Simulation summary

| Crystal | Symmetry | System | Functional | Result |
|---|---|---|---|---|
| NaHfON | R-3m | - | r²SCAN | formation energy -2.21 eV/atom |
| Rb6Cu2F9 | Cm | - | GGA-PBE | net magnetic moment 0.06 μB/atom |
| WCoP | Pnma | - | r²SCAN | density 12.68 g/cm³; energy above competing phases 3 meV/atom; cohesive energy 5.73 eV/atom; states at Fermi level 0.37 per eV per atom |
| TbRhBi | P63mc | compare: structure | LDA against the same structure | energy in LDA above the lower structure in its try's report 56 meV per atom |
| AgTiO2F perovskite | - | - | r²SCAN | electronic permittivity by r2SCAN 6.40 |
| CsTl2BrF2 | P-3m1 | - | r2SCAN+rVV10 | density 6.78 g/cm³; cohesive energy 3.33 eV/atom |
| GdTa2BeB5 | P63/mmc | - | r²SCAN | volume 10.3 Å³/atom |
| NiSe6Br2 | P-1 | - | r2SCAN+rVV10 | volume 26.0 Å³/atom |
| ordered LiSc2In0.5Al0.5 | P4/mmm | - | GGA-PBE | density 3.34 g/cm³; energy above competing phases 28 meV/atom; cohesive energy 3.43 eV/atom; states at Fermi level 0.95 per eV per atom |
| V2MoO6 | C2/m | - | r2SCAN+U | theoretical band gap 0.00 eV |
| NiFe2SbO6 | P1 | - | r2SCAN+U | net magnetic moment 0.70 μB/atom |
| Mg2Hf3Ta2O13 | P-1 | spin-paired calculation | HSE | theoretical least direct gap 4.70 eV; density 6.93 g/cm³ |
| Cd2Sb3Br | C2/c | - | r2SCAN+rVV10 | net magnetic moment 0.00 μB/atom |
| Cs3FeF5 | P4/mmm | - | r2SCAN+U | largest atomic moment 3.44 μB; magnetisation 0.00 T; lead of parallel spins over the best other order -22 meV per magnetic atom |
| W3Cr3B2C | P-62m | - | GGA-PBE | density 12.85 g/cm³; cohesive energy 6.68 eV/atom; states at Fermi level 0.25 per eV per atom |
| Ti2Ta3Ru5 | R-3m | - | GGA-PBE | net magnetic moment 0.00 μB/atom |